DFT results

SnGeSb2Se5 (space group R3m, #160) / r2SCAN+rVV10 / elastic constant C33: 33.71 GPa / elastic constant C44: 13.90 GPa / Hill-averaged Poisson ratio: 0.303
W2P3 (space group P-6m2, #187) / HSE12s / elastic constant C33: 517.8 GPa / elastic constant C44: 115.0 GPa / Hill-averaged Poisson ratio: 0.271 / longitudinal acoustic velocity (polycrystalline average): 6.025 km s⁻¹ / shear sound speed (polycrystalline): 3.378 km s⁻¹ / elastic-constant Debye temperature TD: 450.5 K
CaB2C2 (space group I4/mcm, #140) / r2SCAN meta-GGA / elastic constant C33: 151.8 GPa / elastic constant C44: 60.10 GPa / Hill-averaged Poisson ratio: 0.209 / longitudinal acoustic velocity (polycrystalline average): 10.20 km s⁻¹ / shear sound speed (polycrystalline): 6.185 km s⁻¹ / elastic-constant Debye temperature TD: 926.1 K
GaAlP2 (space group P3m1) / GGA-PBEsol / elastic constant C33: 180.4 GPa / elastic constant C44: 38.47 GPa / Hill-averaged Poisson ratio: 0.265 / empirical Vickers hardness estimate: 7.209 GPa / longitudinal acoustic velocity (polycrystalline average): 6.781 km s⁻¹ / shear sound speed (polycrystalline): 3.836 km s⁻¹
Y3Sb2Se (space group P-3m1, #164) / GGA-PBEsol / elastic constant C33: 106.2 GPa / elastic constant C44: 62.03 GPa / isotropically averaged Drude plasma energy: 3.576 eV / Drude plasma frequency for light polarized in the basal plane: 3.869 eV / Drude ħω_p (c-axis component): 2.902 eV / orientation-averaged ρλ product: 26.55 10⁻¹⁶ Ω m²
Mg5ZnSe (space group P4/mmm, #123) / GGA-PBEsol / elastic constant C33: 59.96 GPa / elastic constant C44: 4.91 GPa / Hill-averaged Poisson ratio: 0.407 / longitudinal acoustic velocity (polycrystalline average): 4.192 km s⁻¹ / shear sound speed (polycrystalline): 1.663 km s⁻¹ / elastic-constant Debye temperature TD: 201.1 K
Pt4S7Te (space group R3m, #160) / GGA-PBEsol / elastic constant C33: 99.75 GPa / elastic constant C44: 23.81 GPa / Hill-averaged Poisson ratio: 0.293 / longitudinal acoustic velocity (polycrystalline average): 3.424 km s⁻¹ / shear sound speed (polycrystalline): 1.854 km s⁻¹ / elastic-constant Debye temperature TD: 221.6 K
In3As2 (space group R-3m, #166) / GGA-PBEsol / elastic constant C33: 86.03 GPa / elastic constant C44: 27.02 GPa / Hill-averaged Poisson ratio: 0.306 / longitudinal acoustic velocity (polycrystalline average): 3.645 km s⁻¹ / shear sound speed (polycrystalline): 1.925 km s⁻¹ / elastic-constant Debye temperature TD: 222.9 K
Ti2V3Ni (space group R-3m, #166) / GGA-PBEsol / elastic constant C33: 298.7 GPa / elastic constant C44: 78.09 GPa / Hill-averaged Poisson ratio: 0.316 / longitudinal acoustic velocity (polycrystalline average): 6.647 km s⁻¹ / shear sound speed (polycrystalline): 3.445 km s⁻¹ / elastic-constant Debye temperature TD: 479.0 K
Hg2PtCu3 (space group P-3m1, #164) / GGA-PBEsol / elastic constant C33: 306.9 GPa / elastic constant C44: 40.84 GPa / shear sound speed (polycrystalline): 1.697 km s⁻¹ / elastic-constant Debye temperature TD: 234.6 K
KNaHfF6 (space group P312, #149) / HSE06 hybrid DFT / elastic constant C33: 22.31 GPa / elastic constant C44: 11.23 GPa / Hill-averaged Poisson ratio: 0.286 / longitudinal acoustic velocity (polycrystalline average): 3.132 km s⁻¹ / shear sound speed (polycrystalline): 1.714 km s⁻¹ / elastic-constant Debye temperature TD: 216.5 K
Cd4ZnSe2Te3 (space group R3m, #160) / GGA-PBEsol / elastic constant C33: 79.12 GPa / elastic constant C44: 13.41 GPa / Hill-averaged Poisson ratio: 0.346 / longitudinal acoustic velocity (polycrystalline average): 3.425 km s⁻¹ / shear sound speed (polycrystalline): 1.661 km s⁻¹ / elastic-constant Debye temperature TD: 178.0 K
YOs2P2 (space group I4/mmm) / GGA-PBEsol / elastic constant C33: 294.4 GPa / elastic constant C44: 92.71 GPa / Hill-averaged Poisson ratio: 0.257 / longitudinal acoustic velocity (polycrystalline average): 5.517 km s⁻¹ / shear sound speed (polycrystalline): 3.157 km s⁻¹ / elastic-constant Debye temperature TD: 418.5 K
ZnRh2NiC (space group P4/mmm, #123) / GGA-PBEsol / elastic constant C33: 393.2 GPa / elastic constant C44: 71.38 GPa / Hill-averaged Poisson ratio: 0.317 / longitudinal acoustic velocity (polycrystalline average): 6.231 km s⁻¹ / shear sound speed (polycrystalline): 3.228 km s⁻¹ / elastic-constant Debye temperature TD: 472.4 K
RbAgSnCl6 (space group P312, #149) / DFT-LDA / elastic constant C33: 12.74 GPa / elastic constant C44: 9.21 GPa / Hill-averaged Poisson ratio: 0.389 / longitudinal acoustic velocity (polycrystalline average): 2.592 km s⁻¹ / shear sound speed (polycrystalline): 1.107 km s⁻¹ / elastic-constant Debye temperature TD: 120.8 K
MgLu3Y2 (space group P4/mmm, #123) / HSE06 hybrid DFT / elastic constant C33: 54.96 GPa / elastic constant C44: 37.09 GPa / Hill-averaged Poisson ratio: 0.256 / longitudinal acoustic velocity (polycrystalline average): 3.329 km s⁻¹ / shear sound speed (polycrystalline): 1.908 km s⁻¹ / elastic-constant Debye temperature TD: 202.1 K
SrMgZnGa2 (space group I-4m2) / GGA-PBEsol / elastic constant C33: 87.94 GPa / elastic constant C44: 38.52 GPa / Hill-averaged Poisson ratio: 0.230 / longitudinal acoustic velocity (polycrystalline average): 4.399 km s⁻¹ / shear sound speed (polycrystalline): 2.605 km s⁻¹ / elastic-constant Debye temperature TD: 309.4 K
InSnTe3 (space group P-31m, #162) / DFT-LDA / elastic constant C33: 27.47 GPa / elastic constant C44: 4.40 GPa / Hill-averaged Poisson ratio: 0.314
Ta2V3Fe (space group R-3m, #166) / GGA-PBEsol / elastic constant C33: 360.2 GPa / elastic constant C44: 98.71 GPa / Hill-averaged Poisson ratio: 0.324 / longitudinal acoustic velocity (polycrystalline average): 5.614 km s⁻¹ / shear sound speed (polycrystalline): 2.867 km s⁻¹ / elastic-constant Debye temperature TD: 396.2 K
YMoB4 (space group P6/mmm) / GGA-PBEsol / elastic constant C33: 421.0 GPa / elastic constant C44: 221.4 GPa / isotropically averaged Drude plasma energy: 5.641 eV / Drude plasma frequency for light polarized in the basal plane: 6.120 eV / Drude ħω_p (c-axis component): 4.532 eV / orientation-averaged ρλ product: 10.37 10⁻¹⁶ Ω m²
MgAg2Zn3 (space group P6/mmm) / GGA-PBEsol / elastic constant C33: 181.0 GPa / elastic constant C44: 36.28 GPa / Hill-averaged Poisson ratio: 0.297 / longitudinal acoustic velocity (polycrystalline average): 4.503 km s⁻¹ / shear sound speed (polycrystalline): 2.421 km s⁻¹ / elastic-constant Debye temperature TD: 314.5 K
Zr4Ru (space group I4/m) / GGA-PBEsol / elastic constant C33: 210.9 GPa / elastic constant C44: 49.17 GPa / Hill-averaged Poisson ratio: 0.320 / longitudinal acoustic velocity (polycrystalline average): 4.877 km s⁻¹ / shear sound speed (polycrystalline): 2.507 km s⁻¹ / elastic-constant Debye temperature TD: 308.3 K
NaRbK2OI2 (space group I4mm, #107) / DFT-LDA / elastic constant C33: 39.09 GPa / elastic constant C44: 1.43 GPa / Hill-averaged Poisson ratio: 0.361 / longitudinal acoustic velocity (polycrystalline average): 2.839 km s⁻¹ / shear sound speed (polycrystalline): 1.323 km s⁻¹ / elastic-constant Debye temperature TD: 141.2 K
V6CN2 (space group P312, #149) / HSE12 / elastic constant C33: 547.6 GPa / elastic constant C44: 171.1 GPa / Hill-averaged Poisson ratio: 0.272 / longitudinal acoustic velocity (polycrystalline average): 9.197 km s⁻¹ / shear sound speed (polycrystalline): 5.148 km s⁻¹ / elastic-constant Debye temperature TD: 788.0 K